Simulation summary

Within DFT-PBE, CsCl-type AuLu is found to have a modulus of elasticity in shear of 37.3 GPa and a Young's modulus (Y) of 99 GPa.